DFT results

With r2SCAN meta-GGA, we obtain for Al substituting for Co at the coincidence interface of Si-terminated CoSi2(111) with N-terminated wurtzite AlN(000-1) (solute on an Co site 1.1 Å from the interface, one per 1.10 nm², 9:13 cell match, 13.9° rotation, AlN strain 0.7% and 0.7%) (remark: not checked against measurements; an idealized interface, with no sites tried inside the AlN) an E_seg relative to a substitutional site in bulk CoSi₂ (negative if bound) of -1.55 eV.